Within r2SCAN meta-GGA, K2Si4Sr (P213, cubic) is found to have a ΔE_f of -0.24 eV atom⁻¹. Within r2SCAN+rVV10, Ag4KRbTe3 (C2/m, monoclinic) is found to have a ΔE_f of -0.54 eV atom⁻¹. Within r2SCAN+U+rVV10, CoInF7 (C2221) is found to have a ΔE_f of -2.16 eV atom⁻¹. Fe9Mn3O16 (Pm, monoclinic) was studied in r2SCAN+U, where its ΔE_f equals -1.76 eV atom⁻¹. NdCuO3 (Pbcm) was studied in r2SCAN+U, where its ΔE_f equals -2.23 eV atom⁻¹. BiGaO3 (Pc) was studied in r2SCAN+rVV10, where its ΔE_f equals -1.73 eV atom⁻¹. Fe2Ir4ScZn (P4/mmm, tetragonal) was studied in r2SCAN meta-GGA, where its ΔE_f equals -0.41 eV atom⁻¹. La4NiSb5 (P63/mmc, hexagonal) was studied in r2SCAN+rVV10, where its ΔE_f equals -1.05 eV atom⁻¹. Within r2SCAN meta-GGA, alpha-zirconium (P63/mmc, hexagonal) (non-spin-polarized) is found to have a ΔE_f of 0.01 eV atom⁻¹. CrN6Ta3 (Ia-3, cubic) was studied in r2SCAN meta-GGA, where its ΔE_f equals -1.17 eV atom⁻¹. Within r2SCAN meta-GGA, MnSnV6 (Pm-3, cubic) is found to have a ΔE_f of -0.06 eV atom⁻¹. Within r2SCAN+rVV10, Nb2Se5 (C2/m, monoclinic) is found to have a ΔE_f of -0.88 eV atom⁻¹. Within r2SCAN meta-GGA, Co3Mg3Sc2 (R-3m, rhombohedral) is found to have a ΔE_f of 0.00 eV atom⁻¹. AgCsF6 (Pa-3, cubic) was studied in r2SCAN meta-GGA, where its ΔE_f equals -1.54 eV atom⁻¹. As measured, LaAlO3 (R-3c) has a formation enthalpy of -3588 kJ/mol for La2Al2O6 (298 K). rhombohedral lanthanum aluminium oxide (R-3c, rhombohedral) was studied in r2SCAN meta-GGA, where its ΔE_f equals -3.63 eV atom⁻¹. Within r2SCAN meta-GGA, ordered In0.5Al1.5O3 (Pna21, orthorhombic) is found to have a ΔE_f of -2.90 eV atom⁻¹. Experimentally, MnBr2 (hexagonal, P-3m1) has a formation enthalpy of -384.9 kJ/mol (298 K). Within r2SCAN+U+rVV10, manganous bromide (P-3m1, trigonal) is found to have a ΔE_f of -1.24 eV atom⁻¹. Within r2SCAN meta-GGA, Ga2HfO5 (Pbam, orthorhombic) is found to have a ΔE_f of -2.59 eV atom⁻¹. Within r2SCAN meta-GGA, HfMnB4 (Pbam) is found to have a ΔE_f of -0.67 eV atom⁻¹. When VO2 (monoclinic, P21/c) is measured, the formation enthalpy is -718 kJ/mol, or -2.48 eV/atom (298 K). Within r2SCAN meta-GGA, paramontroseite vanadium(IV) oxide is found to have a ΔE_f of -2.57 eV atom⁻¹. Within r2SCAN meta-GGA, Sn2W3 (Pmma, orthorhombic) is found to have a ΔE_f of 0.07 eV atom⁻¹. CS5SrZr3 (Cmc21, orthorhombic) was studied in r2SCAN meta-GGA, where its ΔE_f equals -1.68 eV atom⁻¹. ordered CdTe0.875Se0.125 (F-43m, cubic) was studied in r2SCAN+rVV10, where its ΔE_f equals -0.54 eV atom⁻¹. InAlNbSe5 (Pc) was studied in r2SCAN+rVV10, where its ΔE_f equals -0.87 eV atom⁻¹.